Computed values

Within r²SCAN+rVV10, the (116) surface of ZnSnAs2 (space group P-42c) is found to have a γ$_{surf}$ of 0.87 J/m2. Within r2SCAN, a (111) slab of Re$_2$TlKO$_8$ (space group Pmn2$_1$, no. 31) is found to have a γ$_{surf}$ of 0.18 J/m2. The (101) surface of CdIn2Sn (space group P4/mmm) was studied in r2SCAN, where its γ$_{surf}$ equals 0.30 J/m2. The (321) surface of Ag2SiAs2 (space group I-42d) was studied in r2SCAN, where its γ$_{surf}$ equals 0.66 J/m2. Within r2SCAN, a (011) slab of SnGaLaO$_5$ (space group Pbam, no. 55) is found to have a γ$_{surf}$ of 1.33 J/m2. A (102) slab of orthorhombic Co$_2$P was studied in r2SCAN, where its γ$_{surf}$ equals 2.04 J/m2. A (110) slab of Nb$_{13}$ScN (space group P4/mmm, no. 123) was studied in r2SCAN, where its γ$_{surf}$ equals 2.13 J/m2. Within r2SCAN, a (0001) slab of BiDy$_3$Cs$_4$S$_8$ (space group R-3m, no. 166) is found to have a γ$_{surf}$ of 0.42 J/m2.